{"formula": "NbCdGa2", "sg": "P4/mmm, no. 123", "xc": "DFT (LDA)", "enthalpy of formation [eV per atom]": -0.13}